First-principles data

compound, case, functional, "distance from the Zr atom to its nearest neighbour, As (charge +1) [Å]", displacement of the Zr atom from the lattice site (charge +1) [Å], "distance from the Zr atom to its nearest neighbour, As (charge 0) [Å]", displacement of the Zr atom from the lattice site (charge 0) [Å]
CuAu-ordered Ga₀.₅Al₀.₅As, "zirconium on the gallium site (Zr_{Ga}), chemically ordered alloy", r²SCAN, 2.60, 0.05, 2.62, 0.03